First-principles data

At the B3LYP-D4/C-PCM level, the second transition state in the aqueous oxidation of the Ge-H bond of Ge(SiH3)F2-H (a cluster model of SiGe) by peracetic acid (3 further explicit waters, etchant at 1 mol/L, multistep oxidation; at this point: H-O forms, Ge-H breaks, O-O breaks and H transfer) shows a length of the Ge–H bond to the leaving group of 1.634 Å and an imaginary-mode frequency ν_i (magnitude) of 807 1/cm.

At the B3LYP-D4/C-PCM level, the third transition state in the aqueous cleavage of the Ge-H bond of GeF3-H by HF (3 further explicit waters, etchant at 1 mol/L, associative path; at this point: Ge-H breaks and H transfer) shows a length of the Ge–H bond to the leaving group of 1.820 Å and an imaginary-mode frequency ν_i (magnitude) of 398 1/cm.

According to ωB97X-D3(BJ), gaseous GeHEt3⁺ (doublet, cation of: triethylgermane) has a central atom–ligand distance d(Ge–H) of 1.535 Å, a shortest Ge–C bond length (central atom to ligand) of 1.929 Å, a longest Ge–C distance from the central atom to a ligand of 2.276 Å, a minimum C-Ge-C angle of 101 °, a largest carbon–germanium–carbon bond angle of 120 ° and a smallest ∠(C–Ge–H) of 96 °.

At the B3LYP-D4/C-PCM level, the transition state in the aqueous oxidation of the Ge-H bond of GeH2(GeH3)-H (a cluster model of germanium) by peracetic acid (3 further explicit waters, etchant at 1 mol/L, one-step oxidation; at this point: Ge-O forms, H-O forms, Ge-H breaks, O-O breaks and 2 H transfers) shows a length of the Ge–H bond to the leaving group of 1.634 Å, an imaginary-mode frequency ν_i (magnitude) of 796 1/cm, an interatomic distance r(Ge-O) for the developing bond of 2.976 Å and an angle of the bond being formed to the leaving-group bond of 10 °.

At the B3LYP-D4/C-PCM level, the intermediate in the aqueous cleavage of the Ge-H bond of GeH(GeH3)2-H (a cluster model of germanium) by OH⁻ (3 further explicit waters, etchant at 1 mol/L, direct path with no adduct; at this point: with the bond broken and a new group on the center) shows a length of the Ge–H bond to the leaving group of 3.578 Å, a Ge-O bond length (entering group) of 1.831 Å and an angle of the new bond relative to the bond to the leaving group of 40 °.

At the B3LYP-D4/C-PCM level, the third transition state in the aqueous cleavage of the Ge-H bond of Ge(SiH3)2(OH)-H (a cluster model of SiGe) by OH⁻ (3 further explicit waters, etchant at 1 mol/L, associative path; at this point: H transfer) shows a length of the Ge–H bond to the leaving group of 3.340 Å and an imaginary-mode frequency ν_i (magnitude) of 1155 1/cm.

According to B3LYP-D4/C-PCM, the second transition state in the aqueous cleavage of the Ge-H bond of Ge(SiH3)F2-H (a cluster model of SiGe) by HF (3 further explicit waters, etchant at 1 mol/L, associative path; at this point: Ge-H breaks and H transfer) has a length of the Ge–H bond to the leaving group of 1.914 Å and an imaginary-mode frequency ν_i (magnitude) of 588 1/cm.

At the ωB97X-D3(BJ) level, the transition state of the gas-phase silylation GeH4 + SiH4 → GeH3SiH3 + H2 (singlet path) shows a d(Ge–H) of the breaking bond of 1.89 Å, a Mayer bond order for the Ge-H bond being cleaved of 0.27, a d(H–Si) of the breaking bond of 1.70 Å, a Mayer bond order for the H-Si bond being cleaved of 0.46, a Ge···Si separation in the nascent bond of 2.68 Å and a BO_Mayer(Ge–Si) of the forming bond of 0.52.